First-principles data

With HSE06 with spin-orbit coupling, we obtain for K3LuBr6 (R-3c, #167) an offset of the smallest direct gap above the band gap from the HSE06 hybrid functional with spin-orbit interaction of 0.02 eV. Calculations on BiAu3Br6 (R-3) with HSE06 with spin-orbit coupling yield an offset of the smallest direct gap above the band gap from the HSE06 hybrid functional with spin-orbit interaction of 0.02 eV. Calculations on CsCdBr3 (Pnma, #62) with HSE06 with spin-orbit coupling yield an offset of the smallest direct gap above the band gap from the HSE06 hybrid functional with spin-orbit interaction of 0.00 eV. With HSE06 with spin-orbit coupling, we obtain for Li3CuO2 (Ibam, #72) an offset of the smallest direct gap above the band gap from the HSE06 hybrid functional with spin-orbit interaction of 0.00 eV. Calculations on CsNaMoO4 (Cc) with HSE06 with spin-orbit coupling yield an offset of the smallest direct gap above the band gap from the HSE06 hybrid functional with spin-orbit interaction of 0.05 eV. With HSE06 with spin-orbit coupling, we obtain for OsSbAs (P21/c, #14) an offset of the smallest direct gap above the band gap from the HSE06 hybrid functional with spin-orbit interaction of 0.41 eV.